Simulation summary

At the r2SCAN meta-GGA level, MgV2O6 (space group Amm2) shows an electron effective mass of 2.40 electron masses.
At the r2SCAN meta-GGA level, Ba6PoO8 (space group Fm-3m) shows an electron effective mass of 0.73 electron masses.
According to r2SCAN meta-GGA, Sm7VO4Se8 (space group Pbam) has an electron effective mass of 13.00 electron masses.
According to r²SCAN+rVV10, Ce4O4Br3Cl (space group Amm2) has an electron effective mass of 2.00 electron masses.
At the r2SCAN meta-GGA level, Ce6MnSi2S14 (space group P3) shows an electron effective mass of 17.00 electron masses.
According to r2SCAN meta-GGA, CsRb3Hg2Pb2 (space group Pm) has an electron effective mass of 0.60 electron masses.
At the r²SCAN+rVV10 level, CsAgZrSe2S (space group P2_1/m) shows an electron effective mass of 0.89 electron masses.
According to r²SCAN+U, K4NiPd3O8 (space group C2/m) has an electron effective mass of 1.30 electron masses.
At the r2SCAN meta-GGA level, lorenzenite (Na2Ti2Si2O9) shows an electron effective mass of 14.00 electron masses.
At the r²SCAN+U+rVV10 level, CsTlMoCl6 (space group P312) shows an electron effective mass of 5.50 electron masses.
At the r²SCAN+rVV10 level, Nb3SIBr3Cl3 (space group P3m1) shows an electron effective mass of 3.80 electron masses.
According to r²SCAN+rVV10, C13H12N2O2 (space group Cc) has an electron effective mass of 18.00 electron masses.